Calculated properties

* Hf<sub>2</sub>Ge (101) [I4/mcm]/TiSi<sub>2</sub> (010) [Fddd] junction: r²SCAN+rVV10 interface separation energy 3.33 J/m2, shortest distance across the interface 2.48 Å, contact potential difference Φ(Hf<sub>2</sub>Ge) − Φ(TiSi<sub>2</sub>) -0.771 eV